At the r²SCAN on HSE06 geometries level, Si at the Al position next to a N vacancy in wurtzite aluminum nitride [No. 186] (charge +1, spin 1/2, about Cs symmetry, nucleus: N with 1 Si at 1.79 Å and 3 Al at 1.92 to 1.95 Å, 1.79 Å from the atom with the most spin, mean of 2 alike) shows a ¹⁴N nuclear quadrupole coupling constant of 1.04 MHz and an integrated spin magnetization in the atom's Voronoi volume of 0.041 electrons.